| crystal | symmetry | case | theory | remark | result |
|---|---|---|---|---|---|
| amorphous InGaZnO₄ | - | O atom (bonded to 2 In, 1 Ga and 1 Zn; 3.68 Å from the defect) at interstitial H (charge -1; as H on metal; nearest metals Zn at 1.7 Å, Ga at 1.8 Å, Zn at 2.7 Å, Ga at 2.9 Å and Zn at 3.0 Å) | LAK on r²SCAN geometries | such values missed their lab check; a learned potential made the glass; usually not the lowest form at this charge | ¹⁷O C_Q 3.27 MHz |
| Bi₂Se₃/α-In₂Se₃ heterostructure (monolayer on polar monolayer) | - | 1×1 on 1×1 cells, the polar layer strained to fit, the polar layer's dipole towards Bi2Se3, which lies on its fourfold side | HSE06 on r²SCAN+rVV10 geometries | not checked against measurements | calculated energy band gap 0.78 eV |
| anatase titania | - | Cu dopant on a Ti site, charge -2, spin 1/2, about C2v symmetry, nucleus: Ti with 6 O at 1.83 to 2.02 Å, 2.99 Å from the atom with the most spin, mean of 4 alike | r²SCAN on HSE06 geometries | - | Voronoi spin population of the atom -0.002 electrons |
| polar orthorhombic (space group No. 29) ZrO₂ co-substituted with Al (6.25% of cation sites) and Ga (6.25% of cation sites) plus compensating O-site vacancies (3.12% of O sites) | - | stress-free, one quasi-random Zr28Al2Ga2O62 cell, single domain, axis 1 the long one and 3 along the polarization as counted from fluorite | r2SCAN | not checked against measurements; the polar phase is strongly distorted | e33 -1.12 C m⁻²; e31 -0.99 C m⁻²; e32 -1.39 C m⁻²; e15 -0.15 C m⁻²; e24 0.74 C m⁻² |
| the gas-phase dissociation OsO2Cl⁺ → OsOCl⁺ + O | - | - | ωB97M-V//ωB97X-D3(BJ) | not checked against measurements; a ground state's spin is unsure | dissociation energy at 0 K 5.16 eV |
| IrAl | Pm-3m, No. 221 | Mo on Ir's site at the antiphase boundary on (110), with a shift of 1/2[1-11], after sliding sideways from the ideal structure | r2SCAN | - | distance between molybdenum and its closest atom, for Mo on the site nearest the fault plane 2.595 Å; net atomic charge of Mo from Bader analysis, far from the fault -1.80 e; Mo nearest-neighbour distance far from the fault plane 2.561 Å; defect relaxation volume away from the fault, in the bulk-like region 1.7 Å^3 |
| the aqueous cleavage of the Si-C bond of Si(OH)F2-CH2SiH3 (a cluster model of SiC or SiCO) by HF2⁻ | - | 3 further explicit waters, etchant at 1 mol/L, associative path | PBE0-D3(BJ)/SMD//B3LYP-D4 | this method missed its lab check; the change with temperature is unreliable; B3LYP-D4 and ωB97M-V disagree, so the saddle may be misplaced | log₁₀(k_TST/s⁻¹) per bond (80 °C, [etchant] = 1 M) -5.4 |
| Ti2AlC | P63/mmc | Al migration by the vacancy mechanism, self-diffusion | optB86b-vdW on r²SCAN geometries | the same calculation in r2SCAN missed its lab check; diffusion in real samples may be far faster | Q with thermal equilibrium vacancies (relative to bulk Al) 3.79 eV |
| the gas-phase dissociative electron attachment e⁻ + HfCp2(NH2) → HfCp(NH2)⁻ + Cp | - | - | PBE0-D3(BJ)//ωB97X-D3(BJ) | not checked against measurements | thermochemical reaction threshold ΔE(0 K) 4.36 eV |
| gas-phase dissociation InH2(NEt2) → InH(NEt2) + H | - | - | PBE0-D3(BJ)//ωB97X-D3(BJ) | not checked against measurements | bond cleavage energy at 0 K 2.89 eV |
| WO2I2 adsorbed on Si-terminated tetragonal WSi2(112) | - | - | RPBE//rev-vdW-DF2 | the same calculation in rev-vdW-DF2 missed its lab check on binding energies; the surface itself rearranges; some starts fell apart, so it may be short-lived | free energy of adsorption with harmonic vibrational contributions at 200 °C and 10 Pa -0.03 eV; free energy of adsorption with harmonic vibrational contributions at 300 °C and 10 Pa 0.27 eV; free energy of adsorption with harmonic vibrational contributions at 400 °C and 10 Pa 0.56 eV |
| the reaction CH3CH2CH* → CH3CH2C* + H* on Pt(111) | - | - | rev-vdW-DF2 | this method missed its lab check; the saddle has no imaginary mode on a rigid slab; the saddle is mainly another motion than the bond's breaking | forward barrier E_a,fwd, referenced to the adsorbed reactant 0.20 eV |
| clean (0001) facet of Ru | - | reaction RuO4 → RuO3* + O* at a full inhibitor layer of thiophene (bound by thiophene → C4H4S*; 2.5 per nm²), 1.57 nm² cell, gas at 10 Pa | transition-state theory on rev-vdW-DF2//r²SCAN+rVV10 | not checked against measurements; an unconfirmed saddle; with estimated vibrations | Arrhenius activation energy at 250 °C, relative to the adsorbed state 0.52 eV; log10 of the surface reaction rate constant relative to the adsorbed state, k in s⁻¹, T = 250 °C 8.2; base-10 logarithm of the reactive sticking coefficient, 250 °C 0.0 |
| CH₃C* dissociation into CH₃* and C* on the Al-terminated Al₃Ti(110) surface | - | - | r²SCAN+rVV10//rev-vdW-DF2 | the same calculation in rev-vdW-DF2 missed its lab check | forward barrier E_a,fwd, referenced to the adsorbed reactant 1.83 eV |
| amorphous mixed oxide of indium, gallium and zinc in the atomic proportions 2:3:1 | - | In atom (bonded to 6 O at 2.12 to 2.26 Å), defect-free, quenched sample 2 | r²SCAN with semicore states | such values missed their lab check, which had only other elements; a learned potential made the glass | quadrupole coupling constant C_Q of ¹¹⁵In 124 MHz |
| clean (111) facet of Cu | - | (cyclopentadienyl)tris(dimethylamido)hafnium adsorbed on a full inhibitor layer of ethanol (bound by EtOH → C2H5O* + ½ H2; 4.7 per nm²), less one molecule per cell,, 1.48 nm² cell | r²SCAN+rVV10 | the inhibitors move aside, over an unknown barrier | shortest adsorbate–surface H–Cu distance (H of the adsorbate, Cu of the surface) 2.44 Å; height of the precursor Hf atom above the topmost heavy atom of the undisturbed layer 2.8 Å; net Bader charge of the adsorbed molecule -0.01 e |
| uncovered (111) face of iridium | - | O atom (in CO; bonded to C; one of 2 alike) of reacted Cr(CO)6 (split into C4CrO4 (on Ir) and 2 × CO (on Ir)), coverage 0.98 per nm² | r²SCAN on r²SCAN+rVV10 geometries | other products may be lower | Bader effective charge of oxygen in the ground state -1.10 e; net Bader charge of the core-ionized oxygen atom, core-hole charge included -0.69 e; Bader electron gain ΔN of the adsorbate in response to core ionization (overestimates the transferred charge) 0.97 |
| amorphous In-Zn-O with In:Zn = 2:1 | - | In atom (neighbours O at 2.08, 2.15, 2.18, 2.22, 2.29 and 2.34 Å; nearest metal In at 3.23 Å; 3.3 Å from the defect) at an O vacancy (charge +2; the missing O was bonded to 3 In and 1 Zn; nearest metals Zn at 1.9 Å, In at 2.1 Å, In at 2.4 Å, In at 2.9 Å and In at 3.3 Å) | r2SCAN | not checked against measurements; a learned potential made the glass; includes a lasting rearrangement of the glass; without the cell's charged background, about 0.2 eV higher per unit of positive charge; with the core hole its sign may differ | initial-state ΔBE(In 1s) vs. the In mean in the defect-free film 0.42 eV; initial-state In 1s core-level shift (CLS) from the same atom's binding energy in the pristine structure 0.38 eV |
| m-HfO₂ (120) twin boundary | - | - | r2SCAN | a lower structure may exist | largest interstitial void radius, measured to the nearest nucleus 2.23 Å |
| zinc-blende Si₀.₅Ge₀.₅ | - | vacancy-F pair (V(Ge)–Fᵢ), an ordered alloy, net spin 2 μB at charge -1 and 1 μB at charge -2 | HISS | the spin is unsure | ΔQ (-1/-2) 3.39 amu^½ Å; maximum displacement of any atom between the q = -1 and q = -2 geometries 0.37 Å |
| reaction AlH2(Cp)* → AlH2* + (Cp)* on Al-terminated θ-CuAl2(001) | - | - | rev-vdW-DF2 | this method puts whole depositions too far uphill | reaction energy with each species adsorbed separately -0.16 eV |
| gaseous MnO(OH) | - | name: hydroxooxomanganese | ωB97M-V//ωB97X-D3(BJ) | spin-contaminated | cation relaxation energy (E_relaxed − E_neutral geometry) -0.55 eV; ΔE_relax (anion, neutral geometry → anion geometry) -0.16 eV |
| amorphous Si₃N₄ film surface with NH₂ and NH site densities of 4.3 and 4.3 nm⁻², respectively | - | reaction N-H* + Ru(EtCp)2 → N-Ru(EtCp)* + EtCpH (Ru(EtCp)2 = bis(ethylcyclopentadienyl)ruthenium) at a full inhibitor layer of acetylacetone (enol) (bound by Hacac + NH2* → C5H7O2* + NH3; 3.4 per nm²), 1.16 nm² cell | optB88-vdW//r²SCAN+rVV10 | not checked against measurements; from a constrained structure, not a true saddle; its edge-sharing tetrahedra may be unusually reactive; one patch of a glass that a learned potential made; the slab has a lower form | energy of the transition state with respect to the separated reactants 5.43 eV; activation energy from the adsorbed state 6.39 eV; inhibitor-induced shift in transition-state energy (inhibited minus uninhibited surface, each at its best site) 4.14 eV |
| bare TiN(100) | - | reaction Mo(PhEt)2 → Mo(PhEt)* + PhEt* (Mo(PhEt)2 = bis(ethylbenzene)molybdenum) at a full inhibitor layer of butylphosphonic acid (bound by BuPO3H2 → PC4H10O3* + ½ H2; 5.6 per nm²), 1.78 nm² cell, gas at 10 Pa | transition-state theory on rev-vdW-DF2//r²SCAN+rVV10 | not checked against measurements; a surface atom is drawn up, over an unknown barrier; from a constrained structure, not a true saddle; its electronic state is in doubt; the final products' energy is unknown; the inhibitors move aside, over an unknown barrier; with estimated vibrations | log10 of the net turnover frequency in s⁻¹ at 150 °C, neglecting competing reactions -131.0; log10 of the net turnover frequency in s⁻¹ at 250 °C, neglecting competing reactions -106.3; log10 of the net turnover frequency in s⁻¹ at 350 °C, neglecting competing reactions -89.5 |